Computed values

| crystal | space group | system | functional | remark | result |
|---|---|---|---|---|---|
| orthorhombic SiO$_{2}$ | No. 20 | -4.5% biaxial strain in the (100) plane | MACE-MPA-0 (machine-learned potential) | - | energy relative to the unstrained cell 19.11 meV/atom; mean in-plane stress, positive in tension -4.507 GPa |
| orthorhombic AuCuAl$_{4}$ | No. 66 | +2.4% uniaxial strain along [100] | MACE-MPA-0 (machine-learned potential) | - | energy relative to the unstrained cell 3.396 meV/atom; uniaxial stress, positive in tension 2.642 GPa |
| orthorhombic ordered Ge$_{0.25}$Si$_{0.75}$O$_{2}$ | No. 71 | +0.75% biaxial strain in the (001) plane | rigid-ion Morse (force field) | - | energy relative to the unstrained cell 1.967 meV/atom; mean in-plane stress, positive in tension 4.844 GPa |
| Zr2GeSiO8 | I-4 | +1.6% uniaxial strain along [100], other dimensions held | rigid-ion Morse (force field) | - | energy relative to the unstrained cell 3.981 meV/atom; uniaxial stress, positive in tension 7.655 GPa |
| rutile TiO2 | P42/mnm | +1.5% biaxial strain in the (110) plane | vdW-DF2 | - | energy relative to the unstrained cell 7.954 meV/atom; mean in-plane stress, positive in tension 7.332 GPa |
| trigonal ordered W$_{0.5}$Mo$_{0.5}$SSe | No. 156 | +3% biaxial strain in the (0001) plane, other dimensions held | GFN1-xTB (tight binding) | - | energy relative to the unstrained cell 19.17 meV/atom; mean in-plane stress, positive in tension 5.290 GPa |
| cubic ordered BaZr$_{0.5}$Ti$_{0.5}$O$_{3}$ | No. 225 | -1.6% biaxial strain in the (110) plane | rigid-ion Morse (force field) | - | energy relative to the unstrained cell 7.498 meV/atom; mean in-plane stress, positive in tension -5.606 GPa |
| rhombohedral ordered In$_{0.25}$Al$_{0.75}$P$_{0.5}$As$_{0.5}$ | No. 160 | -1.5% biaxial strain in the (0001) plane | PET-MAD-S 1.6 (machine-learned potential) | - | energy relative to the unstrained cell 5.076 meV/atom; mean in-plane stress, positive in tension -2.420 GPa |
| GaS | - | nanosheet, +1.6% uniaxial strain along a shortest lattice vector | PBEsol | - | energy relative to the unstrained cell 1.472 meV/atom |
| monoclinic ZrSi$_{5}$N$_{8}$ | No. 6 | -2.4% biaxial strain in the (100) plane | PBE | - | energy relative to the unstrained cell 14.52 meV/atom; mean in-plane stress, positive in tension -8.431 GPa |
| orthorhombic Hf$_{2}$TiN$_{3}$ | No. 71 | -3% biaxial strain in the (010) plane | PET-MAD-S 1.6 (machine-learned potential) | - | energy relative to the unstrained cell 39.44 meV/atom; mean in-plane stress, positive in tension -20.95 GPa |
| trigonal Mg$_{2}$AsI | No. 156 | -2.25% biaxial strain in the (10-10) plane, other dimensions held | PET-OMat-S (machine-learned potential) | - | energy relative to the unstrained cell 8.826 meV/atom; mean in-plane stress, positive in tension -2.437 GPa |
| In2TeS | Fmmm | -0.5% biaxial strain in the (001) plane | r²SCAN | - | energy relative to the unstrained cell 0.303 meV/atom; mean in-plane stress, positive in tension -0.295 GPa |
| trigonal ScLuO$_{3}$ | No. 156 | -1% uniaxial strain along [1-100] | PET-OMat-S (machine-learned potential) | - | energy relative to the unstrained cell -0.182 meV/atom; uniaxial stress, positive in tension 0.419 GPa |
| trigonal ordered ZnS$_{0.5}$Te$_{0.5}$ | No. 156 | +2.25% shear strain between [1-100] and [11-20] | Stillinger-Weber (force field) | - | energy relative to the unstrained cell 1.635 meV/atom; shear stress 0.957 GPa |
| monoclinic ordered Sc$_{0.75}$Al$_{0.25}$N | No. 6 | -1% biaxial strain in the (010) plane | HSE06 | doubtful: it includes the strain energy of another functional's geometry | energy relative to the unstrained cell -0.220 meV/atom |